Computed values

| formula | symmetry | method | result |
|---|---|---|---|
| nickel gallium bismuth arsenide Ni7GaBi2As2 | I4/mmm | r2SCAN | distance between the nearest nickel and arsenic atoms 2.30 Å; distance between the nearest nickel and gallium atoms 2.50 Å; d_NN(Ni–Ni) 2.50 Å; distance between the nearest nickel and bismuth atoms 2.64 Å |
| calcium nitride fluoride | R3m | r2SCAN | electron DOS mass m_de 0.44 m₀; 300 K effective density of conduction-band states N_C 7.4e+18 cm^-3; energy difference between the first and second conduction bands 2.33 eV; m_h 7.3 m₀; valence band DOS mass 39 m₀; effective density of states in the valence band at room temperature 6e+21 cm^-3 |
| Zn2Ga3Al6 | R-3m | r2SCAN | distance between the nearest zinc and aluminum atoms 2.75 Å; distance between the nearest gallium and aluminum atoms 2.83 Å |
| Mg2Pd2Pt4B | I4/mmm | r2SCAN | computed electronic band gap 0.00 eV |